Computed values

chalcopyrite NaPN2 (I-42d) by DFT-r2SCAN → rigidity modulus 93 GPa, elastic modulus 229 GPa
VS2I2 (P-1) by DFT-r2SCAN → rigidity modulus 8 GPa, elastic modulus 20 GPa